Calculated properties

PBEsol+U predicts that an ultrathin sheet of ZnSn₃O₄ has a direction-averaged hole mass m_h (harmonic mean) of 4.906 mₑ.

PBE+U predicts that Pb₂ZrTiO₆ (Amm2) ((001) plane strained biaxially by -0.75%) (remark: doubtful) has a direction-averaged hole mass m_h (harmonic mean) of 0.614 mₑ.